MgAl2O4 spinel [Fd-3m] / r2SCAN / 589 nm reflectivity: 6.532 % / n(589 nm): 1.687 / imaginary refractive index (589 nm): 0.000 / n(193 nm): 1.992 / imaginary refractive index (193 nm): 0.117; vs observed: refractive index = 1.72 (mean index)
AuAgO₂ [R3̄m] / SevenNet-l3i5 (machine-learned potential) (remark: doubtful: the cell is unstable against strain in DFT) / second-order elastic constant C11: -126.6 GPa / second-order elastic constant C12: 354.8 GPa / second-order elastic constant C13: 127.5 GPa / second-order elastic constant C33: 291.3 GPa / second-order elastic constant C44: -40.95 GPa
Ga₅Al₃NSb₇ [Pmm2] / LDA / formation energy per atom: -0.10 eV per atom
brookite TiO₂, sheared by +3.6% between the [001] and [100] axes / GFN1-xTB (tight binding) (remark: doubtful) / m_e*: 2.86 m0; vs observed: unstrained TiO2 (anatase, I41/amd): electron mass = 1 m_e (smallest effective mass, slightly oxygen-deficient)
ordered GaAs₀.₈₇₅Sb₀.₁₂₅ [R3] / PBEsol / 589 nm reflectivity: 51.96 % / n(589 nm): 5.021 / imaginary refractive index (589 nm): 2.357 / n(193 nm): 0.924 / imaginary refractive index (193 nm): 2.585
Pd₂Ni₃In₂ [C2/m], sheared by +4.5% between the [100] and [010] axes / CHGNet 0.3.0 (machine-learned potential) / strain energy: 3.514 meV/atom / τ: 1.698 GPa
MgGa2SnN4 [Pmm2] / LDA / m_e*: 0.12 m0
HfGaS₂ [R3̄m] / MACE-MPA-0 (machine-learned potential) (remark: without LO-TO splitting) / highest-frequency Γ mode without LO–TO splitting: 320 cm^-1
MnBi2O6 [P-31m], on the lattice of MgBi2O6 / r2SCAN (remark: doubtful: the cell's symmetry or starting geometry may have kept it from a lower structure) / highest spin moment of any atom: 2.990 μB
SnTeS₄ [P2/m] / HSE06+D3 / calculated bandgap energy: 1.33 eV
CaPAsO6 [P312] / revTPSS / m_e*: 0.56 m0
tetragonal WO₃ [P4/nmm], sheared by +4.5% between the [100] and [001] axes / PBEsol / strain energy: 5.360 meV/atom / τ: 2.727 GPa
HfTi2Zn3 [P4/mmm] / PET-OMat-S (machine-learned potential) / second-order elastic constant C44: 87.37 GPa / Poisson's ratio (Voigt–Reuss–Hill average): 0.311
RhRu₇ [Fm3̄m], keeping the RhCo₇ lattice / LDA / D(E) averaged from about 0.2 eV below to about 0.2 eV above E_F: 0.679 states/eV per atom
Pd5AuSn3 [P63/mcm], at 7.5 GPa / r2SCAN+SOC / D(E) averaged from about 0.4 eV below to about 0.4 eV above E_F: 0.297 states/eV per atom
MnCuCo₄Sn₂ [P4/mmm], biaxially strained by +0.75% in the (001) plane / HISS (remark: doubtful: it relaxed to a cell whose proportions differ from the given one's by over 8%) / D(E) averaged from about 0.4 eV below to about 0.4 eV above E_F: 0.253 states/eV per atom / spin polarisation in the vicinity of the Fermi level: -20.19 % / highest spin moment of any atom: 4.205 μB / strain energy: 0.736 meV/atom / average in-plane stress (tensile positive): 0.937 GPa
Pb7Se3Te4 [R3m] / PBEsol / cell volume per atom: 31.2 A^3/atom
W₃S₂Se₂Te₂ [P3m1], external pressure of 1.5 GPa / r2SCAN+D3(BJ) / cell volume per atom: 21.0 A^3/atom
LiZrPtGa [F4̄3m] / HSE12s / m_e*: 1.37 m0
Ir₃Au₅ [P4/mmm] / r2SCAN / calculated bandgap energy: 0.00 eV
Ti₂VPd₁₂ [I4/m] / SevenNet-0 (machine-learned potential) / formation energy per atom: -0.46 eV per atom
Zr2V2Ge3 [C2/m] / r2SCAN / average distance from the Ge site to the atoms in its nearest-neighbour shell: 2.606 Å
CoMn [P4/mmm] / rMS-RPBEl / D(E) averaged from about 0.4 eV below to about 0.4 eV above E_F: 1.153 states/eV per atom / highest spin moment of any atom: 2.423 μB
Sr₂FeO₃Cl [P4/nmm] / rev-vdW-DF2 / magnetic moment: 0.60 Bohr magnetons per atom